Computed values

formula; symmetry; method; DOS within ~0.4 eV of EF [states/eV per atom]
AgBa2Sb4Zn3; C222; DFT (PBEsol); 0.255